First-principles data

crystal & symmetry & system & theory & result \\
\hline
tetragonal TaPd₆Zn & P4/mmm, tetragonal & - & r2SCAN & unit cell dimension a 3.923 Å; lattice parameter c 7.734 Å \\
cubic Cs₂PoAt₆ & Fm-3m, cubic & - & HSE06 & unit cell dimension a 12.32 Å; volumetric mass density 6.156 g/cm3; avg. NN distance r_NN 3.374 Å; min. internuclear distance 3.093 Å \\
orthorhombic SnGeSe₂ & Pmn2₁, orthorhombic & Al_{Sn} defect, x_Al = 12.5% & r2SCAN+rVV10 & unit cell dimension a 3.942 Å; b 11.63 Å; lattice parameter c 4.335 Å; average bond length at the dopant site (3 nearest neighbors) 2.486 Å; atomic volume change ΔΩ/Ω_0 -2.343 % \\
tetragonal PtPdAgAl & P4mm, tetragonal & - & r2SCAN & unit cell dimension a 2.893 Å; lattice parameter c 7.234 Å \\